First-principles data

crystal, case, method, remark, relative energy (polar Pca2_1 film = 0) [meV per formula unit]
monoclinic (P21/c) ZrO2 with Sr on 6.25% of the cation sites and compensating vacancies on 3.12% of the O sites, "clamped to the polar phase's (001) plane at +2% biaxial strain, in its own lowest orientation, one quasi-random Zr30Sr2O62 cell", HSE06 on r2SCAN+rVV10 geometries, not checked against measurements; the monoclinic phase is strongly distorted, -58.7
polar orthorhombic (Pca21) HfO2 with Ba on 6.25% of the cation sites and compensating vacancies on 3.12% of the O sites, "clamped to the polar phase's (001) plane at -2% biaxial strain, in its own lowest orientation, one quasi-random Hf30Ba2O62 cell", LDA, not checked against measurements, -22.7
antipolar Pbca-HfO2 with 6.25% of the host cations replaced by lanthanum and 1.56% of the oxygen sites left vacant to compensate, "epitaxially strained to the (001) plane of the polar phase at -3% biaxial strain, in its own lowest-energy orientation, single Hf30La2O63 SQS", PBEsol, not checked against measurements, -74.5
antipolar Pbca-ZrO2 with 6.25% of the host cations replaced by lanthanum and 1.56% of the oxygen sites left vacant to compensate, "epitaxially strained to the (111) plane of the polar phase at -3% biaxial strain, in its own lowest-energy orientation, single Zr30La2O63 SQS", r2SCAN, not checked against measurements, 5.4
"Sc-doped, O-deficient tetragonal Hf0.5Zr0.5O2 (P42/nmc) with Sc on 12.5% of cation sites and compensating vacancies on 3.12% of O sites", "epitaxially strained to the (111) plane of the polar phase at -2% biaxial strain, in its own lowest-energy orientation, single Hf14Zr14Sc4O62 SQS", r2SCAN+rVV10, this method missed its lab check; the polar phase is strongly distorted, -5.0
polar orthorhombic (Pca21) Hf0.5Zr0.5O2, "clamped to the polar phase's (011) plane at -2% biaxial strain, in its own lowest orientation, one quasi-random Hf16Zr16O64 cell", r2SCAN+rVV10, not checked against measurements, 0.0
"monoclinic HfO2, space group P21/c, doped with magnesium (6.25% of cation sites) and containing 3.12% compensating oxygen vacancies", "epitaxially strained to the (111) plane of the polar phase at -2% biaxial strain, in its own lowest-energy orientation, single Hf30Mg2O62 SQS", PBEsol, not checked against measurements; the monoclinic phase is strongly distorted, -11.6
polar orthorhombic (Pca21) ZrO2 with Lu on 6.25% of the cation sites and compensating vacancies on 1.56% of the O sites, "clamped to the polar phase's (111) plane at -2% biaxial strain, in its own lowest orientation, one quasi-random Zr30Lu2O63 cell", r2SCAN+rVV10, not checked against measurements, -0.7
monoclinic (P21/c) Hf0.5Zr0.5O2 with Zn on 3.12% of the cation sites and compensating vacancies on 1.56% of the O sites, "clamped to the polar phase's (001) plane at +2% biaxial strain, in its own lowest orientation, one quasi-random Zr16Hf15ZnO63 cell", r2SCAN, not checked against measurements, -84.9
"Y-doped, O-deficient tetragonal HfO2 (P42/nmc) with Y on 6.25% of cation sites and compensating vacancies on 1.56% of O sites", "epitaxially strained to the (001) plane of the polar phase at -1% biaxial strain, in its own lowest-energy orientation, single Hf30Y2O63 SQS", r2SCAN+rVV10, this method missed its lab check, 43.1
monoclinic (P21/c) HfO2 with Al on 12.5% of the cation sites and compensating vacancies on 3.12% of the O sites, "clamped to the polar phase's (001) plane at 0% biaxial strain, in its own lowest orientation, one quasi-random Hf28Al4O62 cell", LDA, not checked against measurements; a more distorted form of the stress-free polar phase is lower, -59.8
polar o-Hf0.5Zr0.5O2 co-doped on the cation sublattice with Y (6.25%) and Ta (6.25%), "epitaxially strained to the (001) plane of the polar phase at +2% biaxial strain, in its own lowest-energy orientation, single Hf14Zr14Y2Ta2O64 SQS", HSE06 on r2SCAN+rVV10 geometries, not checked against measurements, -11.2
"scandium-doped HfO2 in the polar Pca2_1 phase, Sc on 6.25% of cation sites with compensating V_O on 1.56% of O sites", "epitaxially strained to the (001) plane of the polar phase at +3% biaxial strain, in its own lowest-energy orientation, single Hf30Sc2O63 SQS", r2SCAN, not checked against measurements, -26.6
polar orthorhombic (Pca21) Hf0.5Zr0.5O2 with Ce on 12.5% of the cation sites, "clamped to the polar phase's (001) plane at -2% biaxial strain, in its own lowest orientation, one quasi-random Hf14Zr14Ce4O64 cell", r2SCAN, not checked against measurements, -23.0
"ZrO2, polar orthorhombic phase (Pca21)", "coherent with the (101) plane of the polar phase at -1% biaxial strain, in its own most stable orientation", LDA, not checked against measurements, 0.0
antipolar Pbca phase of ZrO2 with 12.5% Ce substitution on the cation sublattice, "epitaxially strained to the (111) plane of the polar phase at 0% biaxial strain, in its own lowest-energy orientation, single Zr28Ce4O64 SQS", LDA, not checked against measurements, -2.6
t-Hf0.5Zr0.5O2 (P42/nmc) with 3.12% N on the anion sites and 1.56% compensating O vacancies (per O site), "epitaxially strained to the (001) plane of the polar phase at -2% biaxial strain, in its own lowest-energy orientation, single Hf16Zr16O61N2 SQS", r2SCAN, the same calculation in r2SCAN+rVV10 missed its lab check; the tetragonal cell has distorted in this method, 24.7
tetragonal (P42/nmc) Hf0.5Zr0.5O2 with Ba on 3.12% of the cation sites and compensating vacancies on 1.56% of the O sites, "clamped to the polar phase's (111) plane at 0% biaxial strain, in its own lowest orientation, one quasi-random Zr16Hf15BaO63 cell", PBEsol, "the same calculation in r2SCAN+rVV10 missed its lab check; the tetragonal cell is distorted, and is tetragonal only on average", 36.4
monoclinic (P21/c) Hf0.5Zr0.5O2 with uncompensated vacancies on 1.56% of the O sites, "clamped to the polar phase's (001) plane at 0% biaxial strain, in its own lowest orientation, one quasi-random Hf16Zr16O63 cell", HSE06 on r2SCAN+rVV10 geometries, not checked against measurements, -50.3